Computed values

Compound	Space group	Case	Method	Remark	E$_{form}$ [eV atom⁻¹]
PtNiGe$_2$	Pmc2$_1$, no. 26	-	DFT-r2SCAN	doubtful: it includes the strain energy of another functional's geometry	-0.37
TaNbO$_4$F$_2$	Pmmm, no. 47	3/3 SL	DFT-PBE	-	-2.86